Calculated properties

Crystal & Case & Method & Remark & Result \\
\hline
Hf0.5Zr0.5O2 with the monoclinic P21/c structure and dual cation substitution by Y (12.5%) and Ta (12.5%) & stress-free, one quasi-random Hf12Zr12Y4Ta4O64 cell & r2SCAN+rVV10 & - & mean static relative permittivity at constant strain 19.4; ε_min^S (static, smallest principal value) 15.6; intermediate principal static κ at fixed strain 20.3; largest principal static εr at constant strain 22.1 \\
HfO2 (tetragonal, P42/nmc) with [Zr] = 25% of cation sites and the dopants filling consecutive cation planes normal to the FE-phase a axis one by one & stress-free, Hf24Zr8O64 cell & GGA-PBEsol & the same calculation in r2SCAN+rVV10 missed its lab check; functionals disagree widely & mean static relative permittivity at constant strain 76.6; ε_min^S (static, smallest principal value) 18.3; intermediate principal static κ at fixed strain 103.3; largest principal static εr at constant strain 108.1 \\
polar Pca2₁ phase of Hf0.5Zr0.5O2 with 6.25 cat.% La and compensating vacancies on 1.56% of O sites & (001) film at +2% biaxial strain, one quasi-random Hf15Zr15La2O63 cell & r2SCAN+rVV10 & not checked against measurements & mean static relative permittivity at constant strain 26.3; εzz^S (static, z along the film normal) 27.5; ⟨ε∞⟩ 4.84; static relative permittivity εr along the long axis a at constant strain 22.4; εb at fixed strain (static) 29.0; static relative permittivity εr along the polar c-axis at constant strain 27.5 \\
polar orthorhombic (Pca21) HfO2 with Y on 12.5% of the cation sites, Ti on 6.25% of the cation sites and compensating vacancies on 3.12% of the O sites & stress-free, one quasi-random Hf26Y4Ti2O62 cell & r²SCAN & the polar phase is strongly distorted & mean static relative permittivity at constant strain 23.6; static relative permittivity εr along the long axis a at constant strain 20.3; εb at fixed strain (static) 24.5; static relative permittivity εr along the polar c-axis at constant strain 25.9 \\